Computed values

Within SevenNet-l3i5 (machine-learned potential), ZnNa3F6 (R3) is found to have a lowest optical-branch frequency at the BZ center (negative for an imaginary mode) of 103.1 1/cm.